First-principles data

Within rev-vdW-DF2, BO adsorbed on Mo(321) is found to have a shortest interfacial B–Mo bond, adsorbate B to surface Mo of 2.29 Å, a shortest interfacial O–Mo bond, adsorbate O to surface Mo of 2.14 Å and a d_B–O of the adsorbed species of 1.38 Å.